r²SCAN gives orthorhombic Zn2Au10Sr in Fmmm a worst-axis ρ_0λ of 18.5 ×10⁻¹⁶ Ω m².
r²SCAN predicts that hexagonal Zn3Au2CuHf3 in P-62m has a mean net atomic charge of Hf from Bader analysis of 1.74 e, a mean net atomic charge of Cu from Bader analysis of -0.85 e, a mean net atomic charge of Au from Bader analysis of -1.93 e and a mean net atomic charge of Zn from Bader analysis of -0.17 e.
r²SCAN predicts that hexagonal Co12Ca2P7 in P-6 has an elastic stiffness constant C11 of 337 GPa, an elastic stiffness constant C12 of 126 GPa, an elastic stiffness constant C13 of 112 GPa, an elastic stiffness constant C33 of 284 GPa and an elastic stiffness constant C44 of 123 GPa.
HSE06 predicts that tetragonal IrCs2I2Cl4 in I4/mmm has a calculated VBM–CBM gap of 0.00 eV.
r²SCAN gives MgNiPdZn in I-4m2 a R(450 nm) of 59 %, a R(550 nm) of 58 %, a R(633 nm) of 59 % and a R(650 nm) of 61 %.
r²SCAN predicts that hexagonal In3PtPd2Mg3 in P-62m has an electronic density of states N(E_F) with SO coupling of 0.31 per eV per atom.
r2SCAN+rVV10 predicts that monoclinic C14H12CdN8S2 in C2/c has a mean net atomic charge of Cd from Bader analysis of 1.28 e, a mean net atomic charge of C from Bader analysis of 0.42 e, a mean net atomic charge of N from Bader analysis of -1.08 e, a mean net atomic charge of H from Bader analysis of 0.10 e and a mean net atomic charge of S from Bader analysis of 0.15 e.
r²SCAN predicts that orthorhombic MgYbGe in Pnma has a mean atomic volume of 22.3 A^3/atom.